First-principles data

the gas-phase ion-pair formation e⁻ + Me2SO → CH3SO⁻ + CH3⁺ + e⁻, parent molecule: dimethyl sulfoxide by PBE0-D3(BJ)//ωB97X-D3(BJ) (remark: not checked against measurements) -> thermochemical onset at 0 K 11.30 eV
gas-phase ion-pair formation e⁻ + ZrCp(NH2)2 → ZrCp(NH2)⁺ + NH2⁻ + e⁻ by r²SCAN-D4//ωB97X-D3(BJ) (remark: not checked against measurements) -> thermochemical onset at 0 K 9.43 eV
gas-phase dissociative ionization e⁻ + GaHEt → GaEt + H⁺ + 2 e⁻ by B2GP-PLYP-D3(BJ)//ωB97X-D3(BJ) (remark: not checked against measurements) -> thermochemical onset at 0 K 15.17 eV
gas-phase ion-pair formation e⁻ + ZrF4(NHMe2) → ZrF4⁻ + HNMe2⁺ + e⁻ by B2GP-PLYP-D3(BJ)//ωB97X-D3(BJ) (remark: not checked against measurements) -> thermochemical onset at 0 K 8.83 eV
gas-phase dissociative ionization e⁻ + CuCl(NCMe) → Cu(NCMe) + Cl⁺ + 2 e⁻, NCMe: acetonitrile by r²SCAN-D4//ωB97X-D3(BJ) (remark: not checked against measurements) -> thermochemical onset at 0 K 18.21 eV
SO$_{2}$Br + Br⁻ channel of DEA to gaseous SO$_{2}$Br$_{2}$ by ωB97M-V//ωB97X-D3(BJ) (remark: not checked against measurements) -> thermochemical onset at 0 K -1.48 eV
gas-phase EI fragmentation TeHCl + e⁻ → [TeCl]⁺ + H + 2e⁻ by r²SCAN-D4//ωB97X-D3(BJ) (remark: not checked against measurements) -> thermochemical onset at 0 K 11.30 eV
gas-phase ion-pair process e⁻ + GeF(NH$_{2}$) → GeF⁺ + NH$_{2}$⁻ + e⁻ by PBE0-D3(BJ)//ωB97X-D3(BJ) (remark: not checked against measurements) -> thermochemical onset at 0 K 10.82 eV